Calculated properties

Q: What does PBE+D3(BJ) give for MgInAlO4 [R3m] (uniaxial strain ∥ [1-100]: +2%)?
A: The mean electron effective mass is 0.30 m_e.